Simulation summary

According to transition-state theory on rev-vdW-DF2//r²SCAN+rVV10, the reaction [C2H3O2]* + RuCp2 → C5H5* + [C2H3O2]Ru(C5H5) (RuCp2 = bis(cyclopentadienyl)ruthenium) at a full inhibitor layer of acetic acid (bound by AcOH + OH* → C2H3O2* + H2O; 3.4 per nm²) on amorphous SiO2 with 4.1 OH per nm² (1.45 nm² cell, gas at 10 Pa) (remark: not checked against measurements; from a constrained structure, not a true saddle; one patch of a glass that a learned potential made; the separated products may be too high; the slab has a lower form; with estimated vibrations) has a log10 of the net rate per site in s⁻¹, ignoring competing reactions (150 °C) of -39.4, a log10 of the net rate per site in s⁻¹, ignoring competing reactions (250 °C) of -32.0 and a log10 of the net rate per site in s⁻¹, ignoring competing reactions (350 °C) of -27.0.